formula	space group	method	spin polarization of the current (negative for minority spin) [%]
cubic ScNi3H	No. 221	DFT-r2SCAN	0.00